Calculated properties

DFT-PBEsol run on CoPt3Ni2Cu6 (Pmm2), biaxial ε∥ = +2.4%, (100) plane finished: volume = 12.6 Å³ per atom